At the r2SCAN+D3(BJ) level, a two-dimensional crystal of HfTaS2Te2 (#10) (1-layer slab) shows a work function Φ of 4.6 eV.
According to r2SCAN+rVV10, a (100)-oriented surface of FeB-type HfSi (13.7 Å thick layer) has a work function Φ of 2.8 eV.
At the GGA-PBE level, a (110) slab of TaNi2 (roughly 11 Å in thickness, outermost Ni sites occupied by Fe) shows a work function Φ of 4.9 eV.
At the GGA-PBEsol level, a (110)-oriented surface of VTaC2 (#123) (10.8 Å thick layer) shows a work function Φ of 4.0 eV.
According to LDA, a two-dimensional crystal of Hg2AsI (#160) (layer count 3) (remark: doubtful) has a work function Φ of 4.1 eV.
According to GGA-PBEsol, a (010)-oriented surface of AgCuS2 (#14) (7.2 Å thick layer) has a work function Φ of 5.3 eV.
According to GGA-PBEsol, a (110)-oriented surface of MnFePtGa (#216) (6.3 Å thick layer) has a work function Φ of 4.6 eV.
When CrSi2 (P6222) is measured, the work function is 3.7 eV. At the LAK level, the (0001) surface of C40 CrSi2 (P6222) (4.2 Å film) (remark: doubtful) shows a work function Φ of 4.4 eV.
According to r²SCAN, a (001)-oriented surface of GaTa4Se8 (#216) (10.3 Å thick layer) has a work function Φ of 4.6 eV.
According to r²SCAN, a (010) slab of TaWSi4 (~8 Å slab cut parallel to {001} of the tetragonal parent structure, with As occupying the outermost Si sites) has a work function Φ of 4.8 eV.
According to LDA, a (11-20)-oriented surface of L11 NiCu (#166) (4.9 Å thick layer) has a work function Φ of 4.9 eV.
At the LDA level, a (110)-oriented surface of PtNiSi2 (#99) (9.2 Å thick layer) shows a work function Φ of 5.1 eV.
According to GGA-PBE, a (11-20)-oriented surface of Mg2Sn2As3 (#160) (6.1 Å thick layer) has a work function Φ of 4.3 eV.
According to HSEsol, a two-dimensional crystal of HfSnS2Se2 (#6) (1-layer slab) (remark: doubtful: the run may have ended in a false, metastable or unconverged electronic or spin state) has a work function Φ of 6.4 eV.
According to PBE+D3, a (110)-oriented surface of AgCuZn2 (#123) (8.5 Å thick layer) has a work function Φ of 4.6 eV.
Experimentally, Ga (orthorhombic, Cmce) has a work function of 4.2 eV. According to GGA-PBEsol, a (010)-oriented surface of Ga (#64) (11.5 Å thick layer) has a work function Φ of 4.5 eV.
At the GGA-PBEsol level, the (001) surface of marcasite FeTe2 (Pnnm) (9.6 Å film) shows a work function Φ of 4.7 eV.
At the GGA-PBEsol level, the (001) surface of Hf2TiN3 (Immm) (18.7 Å film) shows a work function Φ of 3.6 eV.
As measured, PtSi (Pnma) has a work function of 4.97 eV. At the GGA-PBEsol level, a (001)-oriented surface of orthorhombic PtSi (8.9 Å thick layer) shows a work function Φ of 4.8 eV.
At the GGA-PBE level, a (110)-oriented surface of PtNiGeSi (#25) (7.1 Å thick layer) shows a work function Φ of 4.9 eV.
According to GGA-PBE, a (001)-oriented surface of PdBiSb (#2) (12.6 Å thick layer) has a work function Φ of 4.0 eV.
According to r²SCAN, a (001)-oriented surface of TiAu2 (#139) (8.5 Å thick layer) (remark: doubtful) has a work function Φ of 5.1 eV.
According to GGA-PBE, a (101)-oriented surface of L10 PdZn (17.7 Å thick layer) has a work function Φ of 4.7 eV.
At the rev-vdW-DF2 level, a (100)-oriented surface of ordered Ta0.5Nb0.5N (#44) (8.9 Å thick layer) shows a work function Φ of 4.5 eV.
At the GGA-PBE level, the (010) surface of TiW (Cmmm) (13.7 Å film) shows a work function Φ of 4.6 eV.
According to LDA, a (010)-oriented surface of Ti3CN2 (#71) (6.3 Å thick layer) has a work function Φ of 3.5 eV.
As measured, Ti (hcp, P63/mmc) has a work function of 4.45 eV ((0001) face). At the GGA-PBEsol level, a (0001)-oriented surface of Ti (#191) (10.4 Å thick layer) shows a work function Φ of 3.7 eV.
At the GGA-PBE level, the (101) surface of φ-AgIn2 (I4/mcm) (8.9 Å film) shows a work function Φ of 3.9 eV.
At the r²SCAN level, a (100)-oriented surface of LaPd2Ge2 (#139) (4.3 Å thick layer) shows a work function Φ of 4.0 eV.
According to GGA-PBEsol, a (10-10) slab of TiMoN2 (roughly 7 Å in thickness, outermost N sites occupied by P) has a work function Φ of 5.0 eV.
According to PBE+D3, a two-dimensional crystal of LaCI (#12) (layer count 2) has a work function Φ of 4.7 eV.
At the GGA-PBEsol level, a (100)-oriented surface of CeCu2Ge2 (#139) (4.1 Å thick layer) shows a work function Φ of 4.0 eV.